Calculated properties

Ta3Sn surface alloy on Ta(110), confined to the top layer was studied in RPBE (remark: the added element's arrangement is assumed), where its work function Φ equals 4.17 eV.
Rh (fcc) Σ=3 asymmetric tilt boundary, GB planes (22-1)/(001), rotation axis [1-10] was studied in RPBE (remark: not checked against measurements), where its work of separation equals 3.14 J/m².